According to GGA-PBEsol, Sc6CoNi (Pmmm) (+2.4% uniaxial strain along [010], other dimensions held) has a magnetic moment of 0.09 Bohr magnetons per atom. At the HSE level, rhombohedral RbAmO2F2 (R-3m) ((11-20) plane strained biaxially by +1.5%) shows a magnetic moment of 0.67 Bohr magnetons per atom. At the DFT-LDA level, hexagonal NiCo6Ge (P-6m2) ((0001) plane strained biaxially by -0.75%) shows a magnetic moment of 1.06 Bohr magnetons per atom. At the r2SCANh level, tetragonal MnS (P4_2/mnm) shows a magnetic moment of 0.00 Bohr magnetons per atom. At the r²SCAN level, tetragonal HfZrCo2Cu2Zn2 (P-4m2) shows a magnetic moment of 0.39 Bohr magnetons per atom. According to HSE, tetragonal FeNi3Cu4 (I4/mmm) (at 15 GPa) has a magnetic moment of 0.57 Bohr magnetons per atom. According to CAM-B3LYP, tetragonal MgV2O4 (I4_1/amd) (at 5 GPa) has a magnetic moment of 0.00 Bohr magnetons per atom. At the GGA-PBEsol level, trigonal PdNi2 (P-3m1) ((0001) plane strained biaxially by +0.75%) shows a magnetic moment of 0.56 Bohr magnetons per atom.